We ran vdW-DF3-opt2 on CsRbIn2As2O [Cm] and found that its volume is 28.5 Å³/atom. We ran PET-MAD-S 1.6 (machine-learned potential) on GaInZr2 [P4/mmm, #123] and found that its volume is 20.3 Å³/atom. We ran PET-OMat-S (machine-learned potential) on AgPd5 [Cmmm, #65] and found that its volume is 15.7 Å³/atom. When Pd8TeSe [C2] is calculated with PET-OMAD-S (machine-learned potential), the volume is 15.6 Å³/atom. When Br6LiRbSn [P312, #149] is calculated with r2SCAN meta-GGA, the volume is 35.6 Å³/atom. We ran r2SCAN meta-GGA on As2MgScZn [P3m1, #156] and found that its volume is 19.8 Å³/atom. When Sn3Si2GeN8 [Cm] is calculated with HSE06 hybrid DFT, the volume is 10.9 Å³/atom. When CsK2At3 [P-3m1] is calculated with PET-MAD-S 1.6+D3(BJ) (machine-learned potential), the volume is 52.5 Å³/atom. When LuTlPo2 [R-3m] is calculated with GGA-PBEsol, the volume is 34.2 Å³/atom. We ran HSE06 hybrid DFT on Hf3InRu4 [C2/m, #12] and found that its volume is 16.6 Å³/atom. We ran GGA-PBEsol on Ti8MoWRh6 [I4/mmm] and found that its volume is 14.7 Å³/atom. We ran r2SCAN meta-GGA on SrPdSe2 [Cmcm] and found that its volume is 26.3 Å³/atom. When orthorhombic LaO3Y [Pnma, #62] is calculated with MACE-MPA-0 (machine-learned potential), the volume is 15.5 Å³/atom. When pyrite-type N2Si is calculated with GGA-PBEsol, the volume is 7.3 Å³/atom. When HgS2Sn [P-1, #2] is calculated with r2SCAN meta-GGA, the volume is 24.2 Å³/atom. We ran GGA-PBEsol on Ga4Y [Imma, #74] and found that its volume is 18.3 Å³/atom. When Pt3ZnPbSb [Amm2] is calculated with HSE12+SOC, the volume is 19.5 Å³/atom. We ran HSE06 hybrid DFT on P2SrZn2 [P-3m1, #164] and found that its volume is 20.7 Å³/atom. We ran r2SCAN meta-GGA on Au2BaGaMg [I-4m2, #119] and found that its volume is 24.0 Å³/atom. When Nb9Ta [P4/mmm, #123] is calculated with GGA-PBEsol, the volume is 17.5 Å³/atom. We ran r2SCAN meta-GGA on Al3Ir6Rh6Ti [Fmm2, #42] and found that its volume is 13.9 Å³/atom. We ran GGA-PBEsol on H2LiNaSe2 [Pnn2, #34] and found that its volume is 21.6 Å³/atom. We ran GGA-PBEsol on AgCu3Ga4O8 [R-3m, #166] and found that its volume is 11.2 Å³/atom. We ran HSE06 hybrid DFT on Nb3Ru2Ta [Amm2, #38] and found that its volume is 16.3 Å³/atom. We ran EAM (force field) on AlCo3 [Fm-3m, #225] and found that its volume is 10.8 Å³/atom. When Al2La3Sn2 [Immm, #71] is calculated with PET-OMAD-S (machine-learned potential), the volume is 28.1 Å³/atom. When AsIn3NSb [Cm, #8] is calculated with PET-OMat-S (machine-learned potential), the volume is 26.1 Å³/atom. We ran CHGNet 0.3.0 (machine-learned potential) on O10TaV3 [P1, #1] and found that its volume is 11.4 Å³/atom. When AsAuTe [Pnma, #62] is calculated with GGA-PBEsol, the volume is 27.4 Å³/atom. When Cs4SeSO6 [P3m1] is calculated with SevenNet-l3i5 (machine-learned potential), the volume is 25.2 Å³/atom. We ran GGA-PBEsol on GeInNi [F-43m, #216] and found that its volume is 17.2 Å³/atom. When Mg6Te5Se [C2/m] is calculated with GGA-PBEsol, the volume is 24.8 Å³/atom.